gaseous WSCl2⁺, doublet, cation of: dichlorosulfidotungsten
functional: ωB97X-D3(BJ)
W–S interatomic distance: 2.050 Å
W–Cl distance (center to ligand): 2.180 Å
Cl-W-Cl bond angle: 128 °
angle subtended at W by Cl and S: 112 °